Computed values

1. surface reaction (CH₃)₂NNH₂(ads) → CH₃N(CH₂)NH₂(ads) + H(ads) on Mo(110) precovered with 2.3 ethylcyclopentadienyl groups per nm², cell cross-section 1.75 nm^2: optB88-vdW//rev-vdW-DF2 (remark: the same calculation in rev-vdW-DF2 missed its lab check on clean surfaces' barriers) reaction barrier measured from the adsorbed reactant 0.95 eV